First-principles data

ScBrI2 in C2/m, no. 12, at 3 GPa
functional: DFT (LDA)
volume: 29 Å³ per atom

PtPdSi in P4/nmm, no. 129
functional: optB86b-vdW
volume: 15 Å³ per atom